When actinium phosphide (Fm-3m) is calculated with HSE06, the calculated E_g^dir is 0.72 eV.
We ran r2SCAN on Zr2ScRbO2N2 (P6_3mc) and found that its formation energy per atom is -2.39 eV/atom.